According to r2SCAN, Ti4Nb4Mo [I4/mmm] has a modulus of the niobium nuclear quadrupole coupling e²Qq/h of 26.9 MHz, a highest Nb NQR frequency of 4.48 MHz, a principal component of the electric field gradient at the molybdenum site of -1.74 ×10²¹ V/m², a Mo quadrupolar asymmetry parameter ηQ of 0.00, a modulus of the molybdenum nuclear quadrupole coupling e²Qq/h of 0.926 MHz and a highest Mo NQR frequency of 0.278 MHz.
According to HSE06, orthorhombic O3VZn [Pnma, #62] has a calculated Eg^dir of 2.11 eV.
At the r2SCAN level, cubic BrNa6O5V [F-43m, #216] shows an average Na Bader charge of 0.86 e, an average V Bader charge of 2.23 e, an average O Bader charge of -1.30 e and an average Br Bader charge of -0.89 e.
According to r2SCAN+rVV10, monoclinic Cl6NaRb2Sb [P2_1/c, #14] has a mean Bader basin volume V_Bader of Rb of 28.5 Å3, a mean Bader basin volume V_Bader of Na of 8.9 Å3, a mean Bader basin volume V_Bader of Sb of 18.1 Å3 and a mean Bader basin volume V_Bader of Cl of 34.4 Å3.
At the r2SCAN level, orthorhombic CoCr2Ni [Pmmm, #47] shows a bulk modulus K of 125 GPa.
At the r2SCAN+rVV10 level, orthorhombic Sb2Sn2Y5 [Cmce, #64] shows a bulk resistivity times mean free path along the axis where the product is largest of 92.9 ×10⁻¹⁶ Ω m² and a spin polarization of the current of 22 %.
According to r2SCAN, tetragonal P2Rh2Y [P4/nmm, #129] has an Y-4d N(EF) per eV per Y atom of 0.48, a Rh-4d N(EF) per eV per Rh atom of 0.49 and a P-3p N(EF) per eV per P atom of 0.24.
According to r2SCAN, Dy2Co3Ga9 [Cmcm] has a Co–Ga nearest-neighbor distance of 2.48 Å and a Dy–Ga nearest-neighbor distance of 2.95 Å.
At the r2SCAN+rVV10 level, tetragonal Cl6In2Ta [I4/mmm, #139] shows a volume of 26.3 Å³/atom.
According to r2SCAN+U+rVV10, CsCrI3 [Pbcn] has a stiffness coefficient c44 of 1.1 GPa, a stiffness coefficient c55 of 5.1 GPa and a stiffness coefficient c66 of 10.4 GPa.
At the r2SCAN level, La6RuRh2Pd [R3] shows a density of states at the Fermi level of 0.53 per eV per atom.
According to r2SCAN, SrF4 [C2/m] has a bulk modulus K of 37 GPa.
At the HSE06 level, tetragonal tin(IV) fluoride (SnF4) [I4/mmm, #139] shows a calculated Eg^dir of 5.86 eV, a calculated band-gap energy (incl. SOC) of 5.67 eV and a calculated SOC-corrected minimum direct gap of 5.84 eV.
At the r2SCAN+rVV10 level, monoclinic Sb4Se3Te3 [Cm, #8] shows a stiffness coefficient c11 of 33.9 GPa, a stiffness coefficient c12 of 15.9 GPa, a stiffness coefficient c13 of 19.7 GPa, a stiffness coefficient c22 of 84.5 GPa, a stiffness coefficient c23 of 23.1 GPa and a stiffness coefficient c33 of 77.3 GPa.
According to r2SCAN, tetragonal Au5Hf3 [P4/mmm, #123] has a bulk resistivity times mean free path along the axis where the product is largest of 53.7 ×10⁻¹⁶ Ω m² and a spin polarization of the current of -5 %.
At the r2SCAN + SOC level, cubic Cs2H6Pd [Fm-3m, #225] shows a VB spin splitting of 0.00 meV, a valence-band linear Rashba/Dresselhaus spin-splitting coefficient of 0.00 eV Å, a spin-orbit-induced spin splitting in the conduction band of 0.00 meV and a spin-splitting strength α in the conduction band of 0.00 eV Å.
According to r2SCAN, tetragonal La4Sc [I4/mmm, #139] has a Re(ε) at 633 nm of -11 and an ε″(633 nm) of 23.
According to r2SCAN, tetragonal BiNSr2Zn [P4/mmm, #123] has a Re(ε) at 633 nm of 8.8 and an ε″(633 nm) of 7.7.
According to r2SCAN, monoclinic B3O6Sc [C2, #5] has an enthalpy of formation of -2.88 eV/atom.
At the r2SCAN level, hexagonal FeMn3Ta2 [P6_3/mmc, #194] shows a Ta-5d N(EF) per eV per Ta atom of 0.59, a Mn-3d N(EF) per eV per Mn atom of 0.64 and a Fe-3d N(EF) per eV per Fe atom of 0.74.
According to r2SCAN, cubic Cu3F12Li4Sr [Im-3, #204] has an energy above the hull (EAH) of 0.0 meV/atom, an energy of cohesion of 4.27 eV/atom and a density of 4.36 g/cc.
According to r2SCAN, orthorhombic PRu5V2 [Pbam, #55] has an unscreened free-carrier plasma energy ħω_p of 2.53 eV, a minimum unscreened ħω_p over polarizations of 2.29 eV, a lowest plasmon frequency of 18.33 eV, a solar absorptance of an opaque sample of 36 %, a daylight transmission at 10 nm thickness of 8 % and a spectral width of the indefinite-permittivity range of 0.00 eV.
According to r2SCAN, Y2CoRhGa [Imm2] has a bulk resistivity times mean free path along the axis where the product is largest of 28.2 ×10⁻¹⁶ Ω m² and a spin polarization of the current of 55 %.
According to r2SCAN+rVV10, monoclinic CoI2La4Pd [P2/m, #10] has an average La Bader charge of 1.28 e, an average Co Bader charge of -1.77 e, an average Pd Bader charge of -1.71 e and an average I Bader charge of -0.82 e.